{"compound": "zinc-blende BP", "space_group": "F-43m", "system": "Sc on B's site", "method": "DD-RSH-CAM", "distance from the Sc atom to its nearest neighbour, P (charge +2) [Å]": 2.32, "displacement of the Sc atom from the lattice site (charge +2) [Å]": 0.82, "distance from the Sc atom to its nearest neighbour, P (charge +1) [Å]": 2.33, "displacement of the Sc atom from the lattice site (charge +1) [Å]": 0.74, "distance from the Sc atom to its nearest neighbour, P (charge 0) [Å]": 2.27, "displacement of the Sc atom from the lattice site (charge 0) [Å]": 0.94}